First-principles data

clean Si(100)-p(2×2) surface with asymmetric dimers, surface Si atom (bonded to H and 3 Si; 0.5 Å below the adsorbate-free surface's top heavy atom) beside intact adsorbed SiHMe3, adsorbed at an areal density of 0.85/nm² by r²SCAN on r²SCAN+rVV10 geometries => ground-state Bader charge of Si -0.04 e, net Bader charge of the core-ionized silicon atom, core-hole charge included -0.81 e
clean (010) face of orthorhombic NiSi (Pnma, shortest axis b), Si atom (in Br3Si; bonded to 3 Br, and to Si of the surface) of reacted SiBr4 (split into Br3Si (on Ni and Si) and Br (on Si)), adsorbed at an areal density of 0.89/nm² by r²SCAN on r²SCAN+rVV10 geometries (remark: the thin slab distorts; the surface is metastable, as it has a lower form; other products may be lower) => ground-state Bader charge of Si 1.53 e, net Bader charge of the core-ionized silicon atom, core-hole charge included 0.60 e, extra electrons in the adsorbate's Bader volumes with the core hole relative to the ground state (overestimate of charge transfer) 0.86
α-quartz SiO2 (P3221), P on O's site, charge -1, atom: Si with 3 O at 1.64 to 1.66 Å and 1 P at 2.10 Å, 2.1 Å from the defect by r²SCAN => ground-state Bader charge of Si 2.94 e, shift in the QTAIM atomic charge of Si from its value in the defect-free crystal -0.29 e
β-Si3N4, germanium substituting for silicon, charge 0, atom: Si with 4 N at 1.72 to 1.74 Å, 3.1 Å from the defect by r²SCAN => ground-state Bader charge of Si 3.11 e, shift in the QTAIM atomic charge of Si from its value in the defect-free crystal 0.00 e
4H-SiC (P63mc), fluorine substituting for carbon, 4H polytype, charge +3, on the C site with 4 Si at 1.88 to 1.90 Å, atom: Si with 3 C at 1.82 to 1.83 Å and 1 F at 1.88 Å, 1.9 Å from the defect by r²SCAN => ground-state Bader charge of Si 2.79 e, shift in the QTAIM atomic charge of Si from its value in the defect-free crystal 0.05 e
monoclinic HfO2(001) after amination, with bridge-bonded NH2 at 3.8 nm⁻² and bridge-bonded OH at 3.8 nm⁻², Si atom (in C3H9Si; bonded to 3 C, and to N of the surface) of reacted SiMe3Cl (split into C3H9Si (on N) and Cl (on Hf)), adsorbed at an areal density of 0.95/nm² by r²SCAN on r²SCAN+rVV10 geometries (remark: the surface is metastable, as it has a lower form; other products may be lower) => ground-state Bader charge of Si 2.85 e, net Bader charge of the core-ionized silicon atom, core-hole charge included 2.07 e, extra electrons in the adsorbate's Bader volumes with the core hole relative to the ground state (overestimate of charge transfer) 0.30
Si-terminated bare CoSi2(111) surface (outermost trilayer Si-Co-Si), Si atom (bonded to 4 O, and to Co of the surface) of intact adsorbed Si(OEt)4, adsorbed at an areal density of 0.91/nm² by r²SCAN on r²SCAN+rVV10 geometries => ground-state Bader charge of Si 2.44 e, net Bader charge of the core-ionized silicon atom, core-hole charge included 2.16 e, extra electrons in the adsorbate's Bader volumes with the core hole relative to the ground state (overestimate of charge transfer) 0.87